First-principles data

Formula & Space group & Case & Method & Remark & Result & measured \\
\hline
VN & Fm-3m & (110) surface, 15.9 Å slab, relaxed in the 1×1 cell, cut between atomic planes 1.45 Å apart, with V and N outermost on both sides & r²SCAN & a lower magnetic state may have been missed; in r2SCAN the structure is unstable, or nearly so, even before it's strained; may depend on the slab's thickness; r2SCAN probably overstates the clean faces' magnetism & WF 4.0 eV & VN (Fm-3m): work function = 3.56 eV \\
Mg on an interfacial Si site (coincidence interface, Si-terminated CoSi$_2$(111) / N-terminated WC-type TaN(0001)) & - & one solute per 0.86 nm² of interface, lattice-matched at 7:12 surface cells with a 10.9° twist, mismatch strain of -2.2% and -2.2% taken up by TaN & r²SCAN & this method missed its lab check; an idealized interface, with no sites tried inside the TaN; a lower structure may exist; the clean interface may be only metastable; the conductor would break within itself first; the fracture surfaces are metastable & free-surface minus interface segregation energy per solute atom (Rice-Wang, negative = embrittling), with the solute on the TaN fracture surface -1.33 eV; solute effect on work of separation, ΔW$_{sep}$ per unit area, solute on the TaN cleavage surface -0.25 J m-2 & - \\
RhSi & Pnma & I migration by the interstitial mechanism, at rest I takes a site of Si and pushes that atom out & r2SCAN+rVV10 on rescaled r2SCAN geometries & not checked against measurements; the lowest interstitial has a host atom off its site, which may take a high barrier to reach; the small cell strains the interstitial, raising its energy; the small cell strains the saddle, raising its energy; a lower path may have been missed & activation energy for migration in the (100) plane neglecting zero-point energy 3.08 eV; diffusion barrier in the (100) plane with r2SCAN zero-point correction 3.07 eV & - \\
a-In-Ga-O (cation ratio In:Ga = 1:5) & - & O atom (bonded to 1 In and 2 Ga; 3.23 Å from the defect) at an O vacancy (charge +2; the missing O was bonded to 3 Ga; nearest metals Ga at 1.8 Å, Ga at 2.0 Å, Ga at 2.3 Å, Ga at 2.5 Å and Ga at 3.2 Å) & HSE06 on r2SCAN geometries & such values missed their lab check; a learned potential made the glass; includes a lasting rearrangement of the glass & ¹⁷O C_Q 5.68 MHz & - \\
a-Ga-Zn-O (cation ratio Ga:Zn = 2:1) & - & O atom (bonded to 3 Ga; 3.01 Å from the defect) at an O vacancy (charge 0; the missing O was bonded to 2 Ga and 1 Zn; nearest metals Ga at 1.5 Å, Ga at 1.6 Å, Zn at 1.6 Å, Zn at 3.7 Å and Ga at 3.8 Å) & HSE06 on r2SCAN geometries & such values missed their lab check; a learned potential made the glass & ¹⁷O C_Q 4.71 MHz & - \\
the gas-phase reaction Ir(iPr-amd)(chd) + H2 → IrH(chd) + HiPr-amd & - & chd: 1,3-cyclohexadiene, iPr-amd: N,N'-diisopropylacetamidinato & transition-state theory on PBE0-D3(BJ) & not checked against measurements; the saddle lies below the separated products; oxidative addition wasn't searched & decadic logarithm of the rate per molecule (s⁻¹) at T = 300 °C with 100 Pa of the co-reactant -2.1; decadic logarithm of the rate per molecule (s⁻¹) at T = 400 °C with 100 Pa of the co-reactant -0.1 & - \\
gas-phase protolysis Ir(acac)(CO)2 + (CH3)3CNH2 → Ir((CH3)3CNH)(CO)2 + Hacac & - & Hacac: acetylacetone (enol), acac: acetylacetonate & PBE0-D3(BJ)//ωB97X-D3(BJ) & the same calculation in ωB97M-V missed its lab check on transition metals' reaction enthalpies & heat of reaction ΔH at 298 K 114.0 kJ mol⁻¹ & - \\
reaction Ni(tmeda)Cl2* + H* → Ni(tmeda)Cl* + HCl* on Al-terminated Ni2Al3(10-11) & - & tmeda: tetramethylethylenediamine & RPBE//rev-vdW-DF2 & this method puts whole depositions too far uphill & ΔE$_{rxn}$ (species adsorbed separately) 1.31 eV & - \\
cubic C & Fd$\bar{3}$m & complex formed by Ge at a substitutional site and a C self-interstitial (Ge$_{C}$–C$_{i}$), charge -1, Cs symmetry, local vibrational mode: the 3rd highest of 5 found about its light atoms, mostly of atoms other than the defect's C & r²SCAN & the defect has a further local mode, which wasn't calculated & harmonic frequency 1459 cm^-1 & - \\
Mo transport along the coincidence interface of Rh(111) with SiO$_2$(0001) (α-quartz, O-terminated) & - & 13:4 heterointerface supercell, azimuthal angle 13.9°, misfit strain of -1.5% and -1.5% accommodated in SiO$_2$ & r²SCAN & this method missed its lab check; an idealized interface; metastable, as the host can rebuild around the defect; not relaxed in its magnetic state & Q = E$_f$ + E$_m$ along [$\bar{1}$01] (E$_f$ = 0 if no defect must form) 2.77 eV; Q = E$_f$ + E$_m$ along [1$\bar{2}$1] (E$_f$ = 0 if no defect must form) 2.77 eV; activation energy difference relative to bulk diffusion, along the easiest direction -1.16 eV; activation energy in the easiest direction minus the bulk value, plus the segregation energy -2.24 eV & - \\
uncovered Ru(0001) substrate & - & one impact of a neutral 75 eV Ar atom, arriving at 90° to the surface plane, directed at a point 0.1 Å from the center of the broadest gap among the uppermost atoms, line of approach 1.46 and 1.58 Å from two top ruthenium atoms, target at 0 K, depths beneath the host's outermost atom, negative toward the vacuum & r2SCAN molecular dynamics & one trajectory, not a mean & r(projectile–nearest atom) at t = 0.7 fs 4.14 Å; r(projectile–nearest atom) at t = 4.1 fs 3.54 Å; r(projectile–nearest atom) at t = 7.5 fs 2.96 Å; r(projectile–nearest atom) at t = 10.9 fs 2.42 Å; r(projectile–nearest atom) at t = 14.4 fs 1.94 Å; r(projectile–nearest atom) at t = 18.2 fs 1.62 Å & - \\
bare Cu(100) & - & reaction N2H4 → NHNH2* + H* (dissociative adsorption), 1.01 nm² cell & rev-vdW-DF2//r2SCAN+rVV10 & not checked against measurements & binding energy before reaction (negative if bound) -0.98 eV; reaction energy ΔE, separated reactants → product -0.83 eV & - \\
decomposition of surface-bound N$_2$H$_4$ to surface-bound NH$_2$NH and H on Mo(321) with 3.0 coadsorbed (CH$_3$)$_3$CN per nm² & - & surface cell area 1.67 nm² & r2SCAN+rVV10//rev-vdW-DF2 & the same calculation in rev-vdW-DF2 missed its lab check on clean surfaces' barriers; the layer rearranges into a lower form than its reference; the layer has a lower arrangement that the search missed; the search may have missed a lower arrangement of the layer & E$_a$ of the reverse step, with the products adsorbed apart as the reference 1.79 eV & - \\
bixbyite Y$_2$O$_3$ & - & complex formed by substitutional Al on the Y site and substitutional Ca on the Y site (AlY–CaY), charge 0, spin 1/2, on the Y site with 6 O at a mean 2.28 Å and the Y site with 6 O at a mean 2.28 Å, about C1 symmetry, nucleus: Al with 4 O at 1.83 to 1.88 Å, part of the defect, 2.86 Å from the atom with the most spin & DD-PBE0 on HSE06 geometries & a lower, rearranged state exists; the isotropic part lacks core polarization & isotropic component of the aluminum-27 hyperfine interaction -6.42 MHz; ²⁷Al dipolar hyperfine coupling b (A$_∥$ = a$_{iso}$ + 2b) 0.38 MHz & - \\
amorphous 10:1:1 indium-gallium-zinc oxide & - & O atom (bonded to 4 In; to 3 In without the defect; 2.79 Å from the defect) at an O vacancy holding two H (charge 0; as two H on metals; the missing O was bonded to 2 Ga and 1 Zn; nearest metals Ga at 1.6 Å, Ga at 2.1 Å, Zn at 2.1 Å, Ga at 3.2 Å and In at 3.5 Å) & LAK on r2SCAN geometries & such values missed their lab check; a learned potential made the glass; includes a lasting rearrangement of the glass & ¹⁷O C_Q 2.27 MHz & - \\
freestanding (110)-oriented rutile GeO$_2$ (P42/mnm) film 6 cation layers thick & - & unpassivated slab, 2×1 in-plane supercell, 1 Si in place of Ge per 36 Å², dopants in the outermost cation plane & PBEsol on r2SCAN+rVV10 geometries & not checked against measurements & solution energy (taking up α-cristobalite and giving off rutile GeO2) 0.600 eV per Si; doping-induced change in the vacuum level difference (dopant-side surface minus opposite surface) 0.13 eV & - \\
the reactant complex of the gas-phase oxidative addition Ru(PhEt) + PH3 → RuH(PhEt)(PH2) & - & triplet; PhEt: ethylbenzene & ωB97X-D3(BJ) & - & sum of Hirshfeld charges on the atoms of the first reactant -0.03 e; total spin population on the atoms of the first reactant 1.82 & - \\
hexagonal ZnO & P6$_3$mc & wurtzite, uniaxial strain perpendicular to the (11$\bar{2}$0) plane, in-plane lattice parameters fixed & RPBE & - & σ$_{true}$ at 18% tensile strain 19.6 GPa & - \\
GaN & - & complex formed by substitutional Be on the Ga site and substitutional Be on the Ga site (BeGa–BeGa), charge -1, spin 1/2, about Cs symmetry, nucleus: N with 1 Be at 1.77 Å and 2 Ga at 1.94 Å, with the most spin & HSE & - & ¹⁴N isotropic hyperfine coupling constant 27.2 MHz; nitrogen-14 anisotropic hyperfine parameter (A∥ − a)/2 37.3 MHz; ¹⁴N nuclear quadrupole coupling constant 4.80 MHz; EFG asymmetry (V$_{xx}$ − V$_{yy}$)/V$_{zz}$ 0.24; local spin population from Voronoi analysis 0.820 electrons; s-orbital spin population in the atom's PAW sphere 0.020 electrons & - \\
a-In-Ga-O (cation ratio In:Ga = 1:2) & - & O atom (bonded to 1 In and 2 Ga; 2.57 Å from the defect) at interstitial H (charge -1; as a hydroxyl; nearest metals Ga at 2.5 Å, In at 2.7 Å, Ga at 3.1 Å, In at 3.2 Å and Ga at 3.2 Å) & r²SCAN & such values missed their lab check; a learned potential made the glass; the structure isn't a minimum in HSE06; metals trap two of the electrons, and in HSE06 such forms are almost never as stable as charge +1; includes a lasting rearrangement of the glass & ¹⁷O C_Q 5.14 MHz; electric-field-gradient (EFG) asymmetry η 0.28 & - \\
hydroxylated m-HfO$_2$($\bar{1}$11) (2.3 terminal OH and 2.3 μ-OH per nm²) & - & band of the antisymmetric Al-C stretch of CH2 bonded to Al and C (mixed with the bend of OH bonded to Al and Hf; one mode per cell) at the reacting site after the step O-H* + AlEt3 → O-AlEt2* + C2H6, cell area 1.3 nm² & GGA-PBEsol & not checked against measurements; the product may have lower forms & integrated IR absorption intensity per cell, polarised along the surface normal 8.3 km/mol & - \\
decomposition of surface-bound CH$_4$ to surface-bound CH$_3$ and H on Si-terminated IrSi(011) (b < a < c) bearing an F precoverage of 10.2 per nm² & - & surface cell area 1.57 nm² & optB88-vdW//rev-vdW-DF2 & the same calculation in rev-vdW-DF2 missed its lab check on clean surfaces' barriers; the layer has a lower arrangement that the search missed; the surface itself rearranges; the layer rearranges into a lower form than its reference; the search may have missed a lower arrangement of the layer; may include a further rebuilding of the surface; a reactant or product has no intact minimum & transition-state energy relative to the gas-phase reactant 1.04 eV; ΔE$_a$,app (covered − clean), with gas-phase reference states 0.01 eV & - \\
near-interfacial V_Ge center in a SiO$_2$-on-Ge(001) stack & - & 0.8 Å into the Ge from interface 1, at a site bonded to 2 Ge + 2 O & HSE & one site in one model; a metastable level; the defect moves or rebonds away from this site; a nearby site is lower; a lower state of another sort isn't counted; includes a wider rearrangement of the stack; not converged with the cell's size; this method missed its lab check & thermodynamic transition level ε(-2/-3) relative to the Ge valence band maximum 0.54 eV; (-2/-3) charge transition level below the CBM of Ge 0.13 eV; (-2/-3) charge transition level above the a-SiO$_2$ VBM 3.92 eV; trap level (-2/-3) below E$_C$ of a-SiO$_2$ 3.55 eV & - \\
a-In-Zn-O (cation ratio In:Zn = 1:1) & - & Zn atom (bonded to 4 O; 3.75 Å from the defect) at interstitial H (charge -1; as H on metal; nearest metals In at 1.8 Å, In at 2.7 Å, Zn at 2.9 Å, In at 2.9 Å and Zn at 3.5 Å) & HSE06 on r2SCAN geometries & such values missed their lab check; a learned potential made the glass; the structure isn't a minimum in HSE06; usually not the lowest form at this charge & QCC C_Q for Zn-67 24.3 MHz & - \\
the gas-phase abstraction Al(CH3)2Cl + Br → Al(CH2)(CH3)Cl + HBr & - & - & ωB97X-D3(BJ) & - & S(products) − S(reactants) at 298 K and 1 bar 22.9 J/(mol K); change in zero-point energy on reaction -16.4 kJ mol⁻¹ & - \\
reaction TiCpCl* → TiCl* + (Cp)* on Si/Ti-terminated Ti5Si3(0001) & - & - & rev-vdW-DF2 & this method missed its lab check; the program warned about an electronic state; the saddle has no imaginary mode on a rigid slab & activation energy from the adsorbed reactant 0.69 eV & - \\
cubic HfN & Fm$\bar{3}$m & Cl bound to the N vacancy, Cl adjacent to 6 Hf and 12 N, including the cost of creating the N vacancy, relative to gas-phase Cl$_2$ and pure nitrogen & PBEsol on rescaled r2SCAN geometries & not checked against measurements & solution energy without ZPE correction 5.14 eV; heat of solution with the ZPE correction calculated in r2SCAN 5.18 eV & - \\
monoclinic (P21/c) HfO2 with Se on 3.12% of the anion sites & - & stress-free, Hf32O62Se2 cell & r2SCAN+rVV10 & not checked against measurements & mean electronic dielectric constant 4.87 & - \\
bixbyite In2O3 & Ia-3 & Al on In's site next to W on In's site, in its lowest form at each charge & HSE & not checked against measurements & E$_f$(strained) − E$_f$(unstrained) for q = +3 at E$_F$ = E$_{VBM}$, hydrostatic ΔV/V$_0$ = -1.5% -162 meV; E$_f$(strained) − E$_f$(unstrained) for q = +3 at E$_F$ = E$_{VBM}$, hydrostatic ΔV/V$_0$ = +1.5% 150 meV; E$_f$(ε) − E$_f$(0) for charge state q = +3 with E$_F$ at the VBM, biaxial strain ε = -2% in the (001) plane, most favorable orientation -150 meV; E$_f$(ε) − E$_f$(0) for charge state q = +3 with E$_F$ at the VBM, biaxial strain ε = +2% in the (001) plane, most favorable orientation 223 meV; formation enthalpy change of the defect in charge state +3 with uniaxial loading along [110] to -1% strain, preferred orientation, Fermi energy at the valence-band edge -29 meV; formation enthalpy change of the defect in charge state +3 with uniaxial loading along [110] to +1% strain, preferred orientation, Fermi energy at the valence-band edge 29 meV & - \\
TiN & Fm-3m & K migration by the vacancy mechanism, on Ti's site, paired with a vacancy of Ti & RPBE on r2SCAN geometries & not checked against measurements; activation energies built on it missed their lab check & E$_m$ (3D) 3.21 eV; highest transition-state energy among the impurity hops, referenced to the ground-state impurity–vacancy complex 1.87 eV & - \\
3C-SiC & F$\bar{4}$3m & substitutional Rh on the Si site (RhSi), spin state with total moment 0 μB for defect charge +1 and 1 μB for defect charge 0 & r2SCAN + one-dimensional multiphonon theory with HSE06 coupling & from an extrapolated curve; such values missed their lab check badly, and real capture can be far faster & direct multiphonon electron capture cross-section at 300 K, charge state +1 1.2e-13 cm² & - \\
cubic InP & F$\bar{4}$3m & arsenic on the indium sublattice at the P-core 30° Shockley partial dislocation, Burgers vector 1/6⟨112⟩, line along ⟨110⟩, glide plane (111), core structure: glide set, with its core atoms paired along the line, one defect per 16.7 Å of line & r²SCAN & this method missed its lab check in Si & segregation energy from the bulk (charge state +1) to the dislocation core (charge state 0), Fermi level at mid-gap, sign chosen so that positive means attraction 0.74 eV; dislocation binding energy of the defect with charge +1, positive if attractive 0.19 eV; dislocation binding energy of the defect with charge 0, positive if attractive 0.87 eV & - \\